According to PBEsol, HfSi2C3 (Imm2) has an average volume per atom of 11.9 A^3/atom.

At the GLLB-SC level, monoclinic SrY$_2$F$_8$ (C2/m, no. 12) (-1.5% [001] uniaxial strain) shows a calculated band gap of 12.81 eV.

At the OFR2 level, tetragonal Ba$_2$TaO$_4$ (I4/mmm, no. 139) (at a pressure of 2 GPa) shows a density of states N(E) averaged over approximately E$_F$ ± 0.2 eV of 0.304 states/eV per atom.

At the HSE06+D3(BJ) level, rhombohedral Hf$_2$NbSe$_6$ (R-3, no. 148) shows a density of states N(E) averaged over approximately E$_F$ ± 0.4 eV of 0.341 states/eV per atom.

At the HSE06 level, orthorhombic ZrInSn (Cmcm, no. 63) shows a calculated band gap of 0.00 eV.

According to HSEsol, tetragonal LiAgAl$_2$Te$_4$ (I-4, no. 82) has a Debye characteristic temperature from elastic data of 200.0 K.

At the PBEsol level, Ni3In (Pm-3m) shows a lowest zone-center optical phonon frequency (negative if imaginary) of 133.0 cm⁻¹.

According to SevenNet-l3i5+D3(BJ) (machine-learned potential), LuBi3O4Br4 (I4mm) has an arithmetic mean of the Voigt and Reuss shear moduli of 21.78 GPa, a Young's modulus (Voigt–Reuss–Hill average) of 54.85 GPa, a highest zone-center phonon frequency of the computed cell of 545.3 cm⁻¹, a LuOBr–BiOBr mixing energy (P4/nmm endmembers as reference) of 7.906 meV per atom and a Poisson's ratio (Hill) of 0.259.

According to TASK, tetragonal Al$_2$BP$_2$As (I-4m2, no. 119) has a m$_h$* (harmonic average over directions) of 0.308 mₑ.

At the optB88-vdW level, tetragonal RbLiMgCl$_4$ (I4mm, no. 107) (remark: doubtful: it includes the strain energy of another functional's geometry) shows an E$_{form}$ of -2.03 eV/atom.

According to PBEsol, MAX-phase Nb$_2$GaC ((0001) in-plane biaxial strain of -1.5%) (remark: without LO-TO splitting) has a highest optical phonon frequency at Γ of 670 cm⁻¹.

At the MACE-MPA-0 (machine-learned potential) level, Al4NP3 (Amm2) (at 12 GPa) shows an average volume per atom of 16.0 A^3/atom.

According to BEEF-vdW, orthorhombic Li$_2$TlCl$_3$ (Immm, no. 71) has an E$_{form}$ of -1.70 eV/atom.

According to AM05, triclinic SnPbC$_2$Si$_8$ (P1, no. 1) has a density of states N(E) averaged over approximately E$_F$ ± 0.4 eV of 0.157 states/eV per atom.

At the HSE06 level, tetragonal CaTiPt$_2$Ga (I-4m2, no. 119) (remark: without LO-TO splitting) shows a highest optical phonon frequency at Γ of 255 cm⁻¹.

At the vdW-DF3-opt2 level, tetragonal Au$_2$Pd (I4/mmm, no. 139) (remark: doubtful: it includes the strain energy of another functional's geometry) shows an E$_{form}$ of -0.06 eV/atom.

At the MACE-MPA-0 (machine-learned potential) level, tetragonal Cd$_2$SiO$_4$ (I4/mmm, no. 139) shows a lowest zone-center optical phonon frequency (negative if imaginary) of 96.78 cm⁻¹.

At the PBEsol level, orthorhombic Mg$_3$WP$_3$ (Cmcm, no. 63) shows an average volume per atom of 18.0 A^3/atom.

At the r²SCAN level, tetragonal TiAuGa$_2$ (P4/mmm, no. 123) shows an a-axis length of 4.066 angstrom, a lattice constant c of 3.843 angstrom, a mass density of 10.04 g/cm3, a mean nearest-neighbour distance of 2.797 angstrom and an average distance between Ga and its 12 nearest neighbours of 2.823 angstrom.

According to HSE06, MgZr3 (I4/mmm) (-0.75% biaxial strain in the (001) plane) (remark: doubtful: the average over energy may be far from the value at the Fermi level itself, and can even change the other way) has a density of states N(E) averaged over approximately E$_F$ ± 0.2 eV of 0.586 states/eV per atom.

At the LDA level, Be3ZnSe4 (P-43m) (at 10 GPa) shows a calculated direct band gap of 2.367 eV.

At the r²SCAN level, monoclinic MgPb$_2$Br$_5$Cl (Cm, no. 8) shows a calculated band gap of 3.43 eV.

According to r²SCAN, monoclinic ordered Sn$_{0.125}$Ge$_{0.125}$Si$_{0.75}$ (Cm, no. 8) has an average volume per atom of 22.0 A^3/atom.

According to SOGGA11, trigonal MgIn$_2$SnO$_6$ (P-3m1, no. 164) (remark: doubtful) has a m$_h$* (harmonic average over directions) of 0.939 mₑ.